DFT results

asymmetric 61.9° grain boundary (1 -5 5)/(-7 -1 1) (Σ17) in A15 Mo3Si; RPBE (remark: not checked against measurements); interfacial energy of the grain boundary 1.62 J m-2
Σ7 (0001) twist grain boundary in hcp Ti; DFT (PBEsol) (remark: the same calculation in r2SCAN missed its lab check); specific grain boundary energy 0.359 J m-2